First-principles data

Al₂NAs (space group Pm, #6), fixed Ga₂NAs cell; DFT-PBEsol; density of states within about 0.4 eV of the Fermi level 0.056 states/eV per atom